At the PBEsol on HSE06 geometries level, N on O's site next to a vacancy of Al in theta-Al2O3 [C2/m] (charge -2, spin 1, on the Al site with 4 O at a mean 1.77 Å and the O site with 3 Al at a mean 1.83 Å, about Cs symmetry) shows a total spin-up minus spin-down population of the Al atoms of 0.03 electrons, a total spin-up minus spin-down population of the N atoms of 1.66 electrons and a total spin-up minus spin-down population of the O atoms of 0.31 electrons.